r²SCAN+rVV10 predicts that K2NaYBr6 (space group P21/c) has an average Bader volume of K of 21.9 Å^3, an average Bader volume of Na of 9.4 Å^3, an average Bader volume of Y of 14.6 Å^3 and an average Bader volume of Br of 41.9 Å^3.
r2SCAN predicts that Sr₂YBiO₆ (space group #225) has an average Bader volume of Sr of 18.6 Å^3, an average Bader volume of Y of 11.4 Å^3, an average Bader volume of Bi of 11.5 Å^3 and an average Bader volume of O of 15.5 Å^3.
r²SCAN+U gives Zn₃Fe₃(AsO₄)₄ (space group #14) an average Bader volume of Zn of 9.9 Å^3, an average Bader volume of Fe of 11.0 Å^3, an average Bader volume of As of 7.9 Å^3 and an average Bader volume of O of 14.5 Å^3.
r²SCAN+rVV10 gives C₁₂H₂₀N₁₄Ni (space group #2) an average Bader volume of Ni of 9.2 Å^3, an average Bader volume of C of 7.2 Å^3, an average Bader volume of N of 13.3 Å^3 and an average Bader volume of H of 5.4 Å^3.
r2SCAN gives Ta₂Mn₃Co (space group #166) an average Bader volume of Ta of 15.7 Å^3, an average Bader volume of Mn of 12.5 Å^3 and an average Bader volume of Co of 13.5 Å^3.
r2SCAN predicts that bismuth zinc titanate (space group #107) has an average Bader volume of Bi of 18.9 Å^3, an average Bader volume of Zn of 9.9 Å^3, an average Bader volume of Ti of 7.2 Å^3 and an average Bader volume of O of 13.1 Å^3.
r2SCAN gives HoNi₄B (space group #191) an average Bader volume of Ho of 14.6 Å^3, an average Bader volume of Ni of 12.4 Å^3 and an average Bader volume of B of 7.6 Å^3.
r2SCAN gives Nb4FeGa (space group P4/mcc) an average Bader volume of Nb of 16.9 Å^3, an average Bader volume of Fe of 15.0 Å^3 and an average Bader volume of Ga of 17.2 Å^3.
r2SCAN predicts that Hf₂Co₄P₃ (space group #189) has an average Bader volume of Hf of 12.2 Å^3, an average Bader volume of Co of 11.0 Å^3 and an average Bader volume of P of 14.6 Å^3.
r²SCAN+rVV10 predicts that In₂ThBr₆ (space group #15) has an average Bader volume of In of 31.0 Å^3, an average Bader volume of Th of 20.4 Å^3 and an average Bader volume of Br of 33.7 Å^3.
r2SCAN gives SrAgIn₅ (space group #123) an average Bader volume of Sr of 19.0 Å^3, an average Bader volume of Ag of 22.5 Å^3 and an average Bader volume of In of 28.5 Å^3.
r2SCAN predicts that SrAu₂Al₂ (space group #139) has an average Bader volume of Sr of 18.9 Å^3, an average Bader volume of Au of 34.7 Å^3 and an average Bader volume of Al of 9.5 Å^3.
r2SCAN predicts that Ti4VAu3 (space group P4/mmm) has an average Bader volume of Ti of 11.4 Å^3, an average Bader volume of V of 16.2 Å^3 and an average Bader volume of Au of 23.5 Å^3.
r2SCAN predicts that SrAlSn₃ (space group #12) has an average Bader volume of Sr of 20.9 Å^3, an average Bader volume of Al of 21.1 Å^3 and an average Bader volume of Sn of 32.9 Å^3.
r2SCAN predicts that ScNi₆Ge₆ (space group #191) has an average Bader volume of Sc of 10.7 Å^3, an average Bader volume of Ni of 11.5 Å^3 and an average Bader volume of Ge of 15.4 Å^3.
r²SCAN+rVV10 gives BaSr2CaS4 (space group P2/m) an average Bader volume of Ba of 25.6 Å^3, an average Bader volume of Sr of 19.0 Å^3, an average Bader volume of Ca of 14.6 Å^3 and an average Bader volume of S of 35.6 Å^3.
r²SCAN+U+rVV10 gives K₃Mo₂Br₉ (space group #176) an average Bader volume of K of 23.3 Å^3, an average Bader volume of Mo of 15.0 Å^3 and an average Bader volume of Br of 37.5 Å^3.
r2SCAN gives LaNiIn₃ (space group #107) an average Bader volume of La of 24.7 Å^3, an average Bader volume of Ni of 18.0 Å^3 and an average Bader volume of In of 25.1 Å^3.
r2SCAN predicts that RbK3Ru2O8 (space group P-3m1) has an average Bader volume of Rb of 24.6 Å^3, an average Bader volume of K of 22.0 Å^3, an average Bader volume of Ru of 12.8 Å^3 and an average Bader volume of O of 19.4 Å^3.
r2SCAN predicts that SrPtZn₂Al (space group #44) has an average Bader volume of Sr of 18.5 Å^3, an average Bader volume of Pt of 31.4 Å^3, an average Bader volume of Zn of 19.1 Å^3 and an average Bader volume of Al of 12.4 Å^3.
r2SCAN predicts that ZrGaAl (space group #62) has an average Bader volume of Zr of 16.2 Å^3, an average Bader volume of Ga of 24.6 Å^3 and an average Bader volume of Al of 12.1 Å^3.
r2SCAN predicts that Zr₅In₃Se (space group #193) has an average Bader volume of Zr of 17.6 Å^3, an average Bader volume of In of 29.2 Å^3 and an average Bader volume of Se of 22.2 Å^3.
r2SCAN predicts that silver(I) carbonate (space group #159) has an average Bader volume of Ag of 18.4 Å^3, an average Bader volume of C of 3.0 Å^3 and an average Bader volume of O of 12.4 Å^3.
r2SCAN predicts that La2Pd3GaSi4 (space group P-4m2) has an average Bader volume of La of 20.9 Å^3, an average Bader volume of Pd of 20.4 Å^3, an average Bader volume of Ga of 16.4 Å^3 and an average Bader volume of Si of 16.3 Å^3.
r²SCAN+rVV10 gives NaBaNbSe4 (space group P21/m) an average Bader volume of Na of 10.4 Å^3, an average Bader volume of Ba of 27.9 Å^3, an average Bader volume of Nb of 15.4 Å^3 and an average Bader volume of Se of 39.0 Å^3.
r2SCAN gives LiZr2(AsO4)3 (space group R-3c) an average Bader volume of Li of 4.0 Å^3, an average Bader volume of Zr of 10.1 Å^3, an average Bader volume of As of 7.8 Å^3 and an average Bader volume of O of 17.8 Å^3.
r²SCAN+U+rVV10 predicts that CrI₂Cl (space group #12) has an average Bader volume of Cr of 10.7 Å^3, an average Bader volume of I of 41.9 Å^3 and an average Bader volume of Cl of 29.4 Å^3.
r2SCAN predicts that La₄ScMg (space group #123) has an average Bader volume of La of 35.1 Å^3, an average Bader volume of Sc of 31.2 Å^3 and an average Bader volume of Mg of 29.8 Å^3.
r²SCAN+U predicts that Ca₂Co₂O₅ (space group #57) has an average Bader volume of Ca of 11.4 Å^3, an average Bader volume of Co of 8.8 Å^3 and an average Bader volume of O of 13.3 Å^3.
r2SCAN gives AuTiS₂ (space group #194) an average Bader volume of Au of 24.2 Å^3, an average Bader volume of Ti of 9.7 Å^3 and an average Bader volume of S of 21.2 Å^3.
r²SCAN+rVV10 gives C₁₀H₃₂CuN₂O₁₄P₄ (space group #2) an average Bader volume of N of 11.5 Å^3, an average Bader volume of H of 4.8 Å^3, an average Bader volume of Cu of 9.8 Å^3, an average Bader volume of C of 8.7 Å^3, an average Bader volume of P of 3.4 Å^3 and an average Bader volume of O of 16.6 Å^3.
r²SCAN+rVV10 predicts that ordered In₀.₅Al₀.₅Se (space group #8) has an average Bader volume of In of 27.5 Å^3, an average Bader volume of Al of 6.3 Å^3 and an average Bader volume of Se of 36.1 Å^3.